Simulation summary

Formula  Space group  System  Theory  Remark  Result
cubic perovskite BaNbO3  -  zinc substituting for niobium, 1/8 substitution  PBEsol+DMFT  -  largest long-lived d-shell local moment in the paramagnetic state 0.273 Bohr magnetons; maximum short-time (τ = 0) d-shell moment 1.461 Bohr magnetons
(100)-oriented Ru5Ir4 surface  No. 139  4.0 Å thick film  PBEsol+DMFT  -  largest long-lived d-shell local moment in the paramagnetic state 0.206 Bohr magnetons; maximum short-time (τ = 0) d-shell moment 1.643 Bohr magnetons; QP mass enhancement 1.171
CoRe2O8  No. 164  -  PBEsol+DMFT  -  largest long-lived d-shell local moment in the paramagnetic state 2.778 Bohr magnetons; maximum short-time (τ = 0) d-shell moment 2.833 Bohr magnetons
Ba2FeWO6 double perovskite  No. 225  -  PBEsol+DMFT  -  largest long-lived d-shell local moment in the paramagnetic state 3.828 Bohr magnetons; maximum short-time (τ = 0) d-shell moment 3.859 Bohr magnetons
ErMn2Ge2  I4/mmm  (100) surface, 3.9 Å film  PBEsol+DMFT  -  largest long-lived d-shell local moment in the paramagnetic state 3.086 Bohr magnetons; maximum short-time (τ = 0) d-shell moment 3.337 Bohr magnetons
YPt3Ni2  No. 191  -  PBEsol+DMFT  -  largest long-lived d-shell local moment in the paramagnetic state 0.162 Bohr magnetons; maximum short-time (τ = 0) d-shell moment 1.035 Bohr magnetons
FeCoPt5Ni3  Cm  -  PBEsol+DMFT  -  largest long-lived d-shell local moment in the paramagnetic state 2.703 Bohr magnetons; maximum short-time (τ = 0) d-shell moment 2.900 Bohr magnetons
NiHfAs2  Pnma  -  PBEsol+DMFT  -  largest long-lived d-shell local moment in the paramagnetic state 0.048 Bohr magnetons; maximum short-time (τ = 0) d-shell moment 1.002 Bohr magnetons; QP mass enhancement 1.102
Ti3Cr3CN5  No. 156  neutral chromium-site vacancy (site 1 of 3), 48-atom simulation cell  PBEsol+DMFT  not the ground state  largest long-lived d-shell local moment in the paramagnetic state 2.764 Bohr magnetons; maximum short-time (τ = 0) d-shell moment 3.022 Bohr magnetons
FeSi  Pm-3m  -  PBEsol+DMFT  -  largest long-lived d-shell local moment in the paramagnetic state 0.122 Bohr magnetons; maximum short-time (τ = 0) d-shell moment 1.553 Bohr magnetons
G-phase Ti6Ni7Al16  -  -  PBEsol+DMFT  -  largest long-lived d-shell local moment in the paramagnetic state 0.130 Bohr magnetons; maximum short-time (τ = 0) d-shell moment 1.654 Bohr magnetons
CrSb3S8  No. 166  -  PBEsol+DMFT  -  largest long-lived d-shell local moment in the paramagnetic state 2.347 Bohr magnetons; maximum short-time (τ = 0) d-shell moment 2.820 Bohr magnetons